First-principles data

Compound, Space group, Case, Functional, Remark, Result
MgGeTeO6, "P-31c, No. 163", substitutional cobalt on the magnesium site (Co_Mg), r2SCAN with HSE06 band edges, -, unpaired electrons (charge +2) 5; unpaired electrons (charge +1) 4; unpaired electrons (charge 0) 3
Ag2Ti4O9, "C2/m, No. 12", "substitutional strontium on the silver site (Sr_Ag), crystallographic site 4i, (x, y, z) = (0.06, 0, 0.16)", r2SCAN with HSE06 band edges, further charges may be stable, unpaired electrons (charge +1) 0.00; unpaired electrons (charge 0) 1
Mg4Sb2O9, P-3c1, W on Sb's site, r2SCAN with HSE06 band edges, further charges may be stable, unpaired electrons (charge +1) 0.00; unpaired electrons (charge 0) 1
2H-molybdenum ditelluride, "P63/mmc, No. 194", substitutional fluorine on the tellurium site (F_Te), r2SCAN+rVV10 with HSE06 band edges, -, unpaired electrons (charge +1) 0.00; unpaired electrons (charge 0) 1
stannite Ag2CdSnS4, -, silver-on-cadmium antisite (Ag_Cd), r2SCAN+rVV10 with HSE06 band edges, -, unpaired electrons (charge 0) 1; unpaired electrons (charge -1) 0.00
calcium pyrovanadate, "C2/m, No. 12", substitutional molybdenum on the vanadium site (Mo_V), r2SCAN with HSE06 band edges, -, unpaired electrons (charge +1) 0.00; unpaired electrons (charge 0) 1; unpaired electrons (charge -1) 2
carlfriesite (CaTe3O8), -, "tellurium vacancy defect (Vac_Te), crystallographic site 8f, atomic coordinates (0.22, 0.09, 0.86)", r2SCAN with HSE06 band edges, further charges may be stable, unpaired electrons (charge +4) 0.00; unpaired electrons (charge 0) 0.00; unpaired electrons (charge -2) 0.00; unpaired electrons (charge -3) 1; unpaired electrons (charge -4) 0.00
InAl3As4, P-43m, Sn on In's site, r2SCAN with HSE06 band edges, -, unpaired electrons (charge +1) 0.00; unpaired electrons (charge 0) 1